First-principles data

Cu3SbS4 in Pmn21, Te substituting for S (site 3 of 3), 1 in 16 / r²SCAN / N(E) within ~0.4 eV of EF 0.235 states/eV per atom